Computed values

Formula & Space group & Case & Theory & Result \\
\hline
Ni6TiSb & P4/mmm, No. 123 & - & MACE-MPA-0 (machine-learned potential) & C44 89.69 GPa; Voigt-Reuss-Hill Poisson ratio ν_VRH 0.295; longitudinal wave speed cL in a polycrystal 5.659 km s⁻¹; shear sound speed (polycrystalline) 3.052 km s⁻¹; Debye temperature derived from elastic moduli 438.7 K \\
Al5Co & P-3m1, No. 164 & - & PET-OMat-S (machine-learned potential) & C44 28.57 GPa; Voigt-Reuss-Hill Poisson ratio ν_VRH 0.341; longitudinal wave speed cL in a polycrystal 6.215 km s⁻¹; shear sound speed (polycrystalline) 3.055 km s⁻¹; Debye temperature derived from elastic moduli 413.9 K \\
GaMnSm & P4/nmm, No. 129 & - & MACE-MPA-0 (machine-learned potential) & C44 25.24 GPa; Voigt-Reuss-Hill Poisson ratio ν_VRH 0.290; longitudinal wave speed cL in a polycrystal 3.380 km s⁻¹; shear sound speed (polycrystalline) 1.839 km s⁻¹; Debye temperature derived from elastic moduli 220.5 K \\
Sn2PdNi9 & P4/mmm, No. 123 & - & MACE-MPA-0 (machine-learned potential) & C44 103.8 GPa; Voigt-Reuss-Hill Poisson ratio ν_VRH 0.303; longitudinal wave speed cL in a polycrystal 5.397 km s⁻¹; shear sound speed (polycrystalline) 2.870 km s⁻¹; Debye temperature derived from elastic moduli 409.7 K \\
SrMg & Pm-3m, No. 221 & - & BLYP & C44 15.72 GPa; longitudinal wave speed cL in a polycrystal 3.839 km s⁻¹; shear sound speed (polycrystalline) 2.267 km s⁻¹; Debye temperature derived from elastic moduli 222.5 K \\
Ga2InTeSe2 & P3m1, No. 156 & - & PET-OMAD-S+D3(BJ) (machine-learned potential) & C44 14.65 GPa; Voigt-Reuss-Hill Poisson ratio ν_VRH 0.266 \\
TiSc2As3 & I4/mmm, No. 139 & - & PET-OMat-S (machine-learned potential) & C44 35.51 GPa; Voigt-Reuss-Hill Poisson ratio ν_VRH 0.258; longitudinal wave speed cL in a polycrystal 5.627 km s⁻¹; shear sound speed (polycrystalline) 3.214 km s⁻¹; Debye temperature derived from elastic moduli 395.0 K \\
TlInF6 & R-3, No. 148 & lattice parameters set to BiTlF6 values & PET-MAD-S 1.6 (machine-learned potential) & C44 30.90 GPa; Voigt-Reuss-Hill Poisson ratio ν_VRH 0.012; longitudinal wave speed cL in a polycrystal 2.793 km s⁻¹; shear sound speed (polycrystalline) 1.962 km s⁻¹; Debye temperature derived from elastic moduli 247.5 K \\